DFT results

Calculations on Y5ScP2As3Sb in Cm with r2SCAN-L (remark: doubtful: it includes the strain energy of another functional's geometry) yield an alloy formation enthalpy from the C2/m parent compounds Sc6P2As3Sb and Y6P2As3Sb of 23.76 meV/atom.